First-principles data

With PBEsol, we obtain for a neutral Ni vacancy defect (8-fold site) in Ga2Ni4Y2Sr (C2/m) (27-atom cell, from the pure elements) a formation energy E_f of 0.91 eV.
With SCAN+rVV10, we obtain for a neutral La vacancy defect in ZrLaGe (P4/nmm) (24-atom cell, from the pure elements) (remark: doubtful: it includes the strain energy of another functional's geometry) a formation energy E_f of 3.12 eV.
With MACE-MPA-0 (machine-learned potential), we obtain for a neutral Al-on-Y antisite in YInAlN3 (P21) (36-atom cell, from the pure elements) a formation energy E_f of 1.12 eV.
Calculations on a neutral La vacancy defect in Cu3AgLa2As4 (P-4m2) (30-atom cell, from the pure elements) with PET-OMat-S (machine-learned potential) yield a formation energy E_f of 3.62 eV.
With PBEsol, we obtain for a neutral Se vacancy defect in Al2MgSe4 (I-4) (56-atom cell, from the pure elements) a formation energy E_f of 3.19 eV.
Calculations on a neutral native Sn interstitial in ordered Sn0.25Si0.75 (C2/m) (32-atom cell, Si-rich) with r²SCAN yield a formation energy E_f of 1.99 eV.
With PET-OMAD-S (machine-learned potential), we obtain for a neutral Zr-on-Bi antisite in Zr4ZnC2Bi (P-6m2) (32-atom cell, from the pure elements) a formation energy E_f of 0.96 eV.
With r²SCAN, we obtain for a neutral native Cs interstitial in Mo2FeCsO8 (P-3) (36-atom cell, from the pure elements) (remark: not the ground state) a formation energy E_f of -1.48 eV.
With r²SCAN+D3(BJ)-ATM, we obtain for a neutral Te vacancy defect (next to 6 Sr) in ordered Sr0.8Ca0.2Te (I4/mmm) (30-atom cell, from the pure elements) (remark: doubtful: it includes the strain energy of another functional's geometry) a formation energy E_f of 4.79 eV.
Calculations on a neutral Se vacancy defect (site 2 of 2) in Zn6S3Se2Te (P3m1) (36-atom cell, from the pure elements) with r²SCAN+D3(BJ) yield a formation energy E_f of 4.01 eV.
Calculations on a neutral Ti vacancy defect in PdTiMg (P4/nmm) (54-atom cell, from the pure elements) with r²SCAN (remark: doubtful) yield a formation energy E_f of 3.50 eV.
With MACE-MPA-0 (machine-learned potential), we obtain for a neutral S vacancy defect (site 2 of 2) in ordered CdS0.4Se0.6 (Cm) (30-atom cell, from the pure elements) a formation energy E_f of 2.60 eV.
Calculations on a neutral N vacancy in Ti2BN (Cmcm) (32-atom cell, from the pure elements) with LDA (remark: doubtful: it includes the strain energy of another functional's geometry) yield a formation energy E_f of 4.91 eV.
Calculations on a neutral P-on-Ga antisite defect (next to 2 As and 2 Sb) in Ga6PAs2Sb3 (Cm) (36-atom cell, from the pure elements) with PBEsol (remark: doubtful) yield a formation energy E_f of 1.76 eV.
With r²SCAN, we obtain for a neutral Te vacancy defect in CsCl-type BaTe (32-atom cell, Ba-rich) a formation energy E_f of 0.10 eV.
With OFR2, we obtain for a neutral Zr vacancy defect in ZrSc3 (C2/m) (32-atom cell, Sc-rich) (remark: doubtful: it includes the strain energy of another functional's geometry) a formation energy E_f of 1.79 eV.
Calculations on a neutral S vacancy (site 1 of 4) in Zn4S2SeTe (P3m1) (48-atom cell, from the pure elements) with rev-vdW-DF2 (remark: doubtful: it includes the strain energy of another functional's geometry) yield a formation energy E_f of 3.38 eV.
Calculations on a neutral Te vacancy (site 3 of 4) in Th7Te12 (P-6) (38-atom cell, Te-rich) with HSE06 (remark: doubtful: it includes the strain energy of another functional's geometry) yield a formation energy E_f of 3.21 eV.
With PBEsol, we obtain for a neutral Sr vacancy defect in Fe3RuSr4O12 (P4/mmm) (40-atom cell, from the pure elements) (remark: doubtful) a formation energy E_f of 6.84 eV.
Calculations on a neutral In vacancy defect (next to 2 Al and 10 In) in ordered In0.875Al0.125 (Fm-3m) (32-atom cell, Al-rich) with r²SCAN+SOC (remark: doubtful) yield a formation energy E_f of 0.00 eV.
Calculations on a neutral Li-on-Si antisite in Li2In2SiS6 (Cc) (44-atom cell, from the pure elements) with PBEsol yield a formation energy E_f of 2.62 eV.
Calculations on a neutral Lu-on-Ag antisite defect in Ag4Lu (C2/m) (30-atom cell, Ag-rich) with HSE06 (remark: doubtful: it includes the strain energy of another functional's geometry) yield a formation energy E_f of 1.89 eV.
Calculations on a neutral Pd-on-Ir antisite defect (4-fold site) in Ga4PdIr3Y2 (P-4m2) (30-atom cell, from the pure elements) with PBEsol yield a formation energy E_f of -0.34 eV.
Calculations on a neutral Y-on-In antisite defect in Sn2InY2 (P4/mbm) (30-atom cell, from the pure elements) with r²SCAN (remark: doubtful) yield a formation energy E_f of -1.31 eV.